PBEsol+D3(BJ)+SOC gives tetragonal silicon disulfide (SiS2) (#140) an effective mass of electrons of 0.79 m_e.

r2SCAN+D3(BJ)-ATM gives monoclinic C10H8I2N2Pt (#15) (under an applied pressure of 1.5 GPa) (remark: doubtful) an effective mass of electrons of 2.55 m_e.

GGA-PBEsol predicts that rhombohedral Ni3ZnO7 (#148) (+2% isotropic strain within the (0001) plane) has an effective mass of electrons of 2.38 m_e.

rVV10 gives triclinic C16H22O8 (#2) (under an applied pressure of 2 GPa) (remark: doubtful) an effective mass of electrons of 6.90 m_e.